Simulation summary

Formula & Theory & Remark & Result \\
\hline
glassy HfO₂–TiO₂–MgO (50 mol% HfO₂, 39 mol% TiO₂, 11 mol% MgO) & r²SCAN with HSE06's shift & a learned potential made the glass & computed optical band gap (Tauc) 4.26 eV; refractive index (633 nm) 2.166 \\
glassy HfO₂–Sc₂O₃–Ta₂O₅ (75.8 mol% HfO₂, 17.4 mol% Sc₂O₃, 6.8 mol% Ta₂O₅) & r²SCAN with HSE06's shift & a learned potential made the glass & computed optical band gap (Tauc) 5.14 eV; refractive index (633 nm) 2.102 \\
glassy La₂O₃–HfO₂ (43.9 mol% La₂O₃, 56.1 mol% HfO₂) & r²SCAN with HSE06's shift & a learned potential made the glass & computed optical band gap (Tauc) 5.31 eV; refractive index (633 nm) 2.064 \\
glassy SnO₂–Ga₂O₃–Al₂O₃ (71 mol% SnO₂, 18.7 mol% Ga₂O₃, 10.3 mol% Al₂O₃) & r²SCAN with HSE06's shift & a learned potential made the glass & refractive index (633 nm) 1.974 \\
amorphous Ge21Sb10Te36Se33 & r²SCAN with HSE06's shift & a learned potential made the glass; this method failed a lab check: Tauc gap, between like materials & computed optical band gap (Tauc) 0.930 eV \\
amorphous Ge20Se80 & r²SCAN with HSE06's shift & a learned potential made the glass & refractive index (1550 nm) 2.452 \\
glassy SiO₂–Al₂O₃–La₂O₃ (62.1 mol% SiO₂, 25.5 mol% Al₂O₃, 12.4 mol% La₂O₃) & r²SCAN+rVV10 & a learned potential made the glass & mass density 3.465 g cm⁻³; elastic modulus (E) 89.2 GPa; cation coordination number (mean) 4.68; mean bond length 1.931 angstrom; energy of formation ΔEf -3.22 eV per atom \\
glassy In₂O₃-Ga₂O₃-SiO₂ (molar ratio 75.2:15.2:9.5) & r2SCAN & a learned potential made the glass & static relative permittivity εr 15.2 \\